Calculated properties

Q: What does LAK on r²SCAN geometries give for a Ga atom (neighbours O at 1.83, 1.90 and 1.93 Å; nearest metal Ga at 2.73 Å; 1.97 Å from the defect) with the most spin in its sphere at an O vacancy (charge +1; the missing O was bonded to 1 Ga and 3 Zn; nearest metals Ga at 2.0 Å, Zn at 2.2 Å, Zn at 2.3 Å, Zn at 2.7 Å and Zn at 3.3 Å) in amorphous Ga-Zn oxide (Ga:Zn = 1:2) (remark: a learned potential made the glass; this form is never the stable one in HSE06)?
A: The s-orbital spin population in the atom's PAW sphere is 0.119 electrons, the p-orbital spin population in the atom's PAW sphere is 0.098 electrons and the on-site d spin population (PAW sphere) is 0.005 electrons.